Computed values

Compound, Case, Method, Remark, Fermi contact term for ⁶⁹Ga [MHz], ⁶⁹Ga anisotropic hyperfine parameter b (A∥ = a + 2b) [MHz]
GaN (gallium nitride), "copper-on-gallium substitution (Cu_Ga), charge +1, spin 3/2, about C3v symmetry, nucleus: Ga with 4 N at 1.94 to 1.96 Å, 5.2 Å from the atom with the most spin", DD-PBE0 on HSE06 geometries, the isotropic part lacks core polarization, -3.08, -0.07